First-principles data

Al$_{2}$NiO$_{4}$ in I4$_{1}$/amd, substitutional titanium on the nickel site, 1 in 4 | r²SCAN | density of states within about 0.4 eV of the Fermi level 0.224 states/eV per atom | spin polarisation near the Fermi level -49.26 % | net spin moment of the cell 5.432 μB | largest spin moment on one atom 1.485 μB
CoIrW$_{2}$ in P4/mmm, substitutional copper on the cobalt site, 1 in 8 | HSE06 | density of states within about 0.4 eV of the Fermi level 0.365 states/eV per atom
WCo in P63/mmc, Ni substituting for Co, 1 in 18 | r²SCAN | density of states within about 0.4 eV of the Fermi level 0.851 states/eV per atom
HfTiPd4Al2 in P-6m2, Ge substituting for Al, 1 in 8 | r²SCAN | density of states within about 0.4 eV of the Fermi level 0.531 states/eV per atom
NbTi$_{3}$C$_{2}$N$_{2}$ in Cmmm, neutral vacant carbon site, 32-atom cell | r2SCAN+SOC | density of states within about 0.4 eV of the Fermi level 0.370 states/eV per atom
Zr2WTiTe8 in P-1 | rVV10 | density of states within about 0.4 eV of the Fermi level 0.593 states/eV per atom
Ir$_{2}$Mg$_{2}$Si in C2/m, substitutional silver on the iridium site, 1 in 12 | HSE06 | density of states within about 0.4 eV of the Fermi level 0.262 states/eV per atom
Al$_{2}$GaPAs$_{2}$ in C2/m | HSE06 | density of states within about 0.4 eV of the Fermi level 0.309 states/eV per atom